Q: What does r2SCAN give for the (010) surface of LaIr2Si (Cmcm) (ending in Ir over La)?
A: The surface energy is 1.40 J/m2.

Q: What does r2SCAN give for the GaMg2SbN4(110) surface (Pmn21) (GaN-terminated, with MgN beneath)?
A: The surface energy is 1.44 J/m2.